{"formula": "clean Mo(110) surface versus an a-SiO2 surface with 4.1 OH groups per nm²", "case": "initial uptake of trimethylindium after the inhibitor aniline (100 Pa; a layer with a one-molecule gap in each cell wherever it stays), precursor pressure of 10 Pa", "xc": "transition-state theory on rev-vdW-DF2//r²SCAN+rVV10 (no better than guessing on published processes)", "remark": "this method missed its lab check on sticking probabilities; first steps on ideal surfaces, not a film's selectivity; one patch of a glass that a learned potential made; the slab has a lower form; this approach missed its lab check on selectivity; uptake on Mo(110) may be too high", "log10 of the uptake rate on Mo(110) over that on SiO2 (150 °C)": 0.1, "log10 of the uptake rate on Mo(110) over that on SiO2 (250 °C)": 0.6, "log10 of the uptake rate on Mo(110) over that on SiO2 (350 °C)": 1.2}